First-principles data

At the r²SCAN level, C3 Mo4 (space group R3̄m) shows an E_f of 0.00 eV/atom.
At the LDA level, Ge2 Pt2 U1 (space group P4/nmm) shows a DOS near EF (about ±0.2 eV) of 2.205 states/eV per atom, a spin polarization near the Fermi level of 76.99 % and a largest local magnetic moment (spin contribution) of 1.985 Bohr magnetons.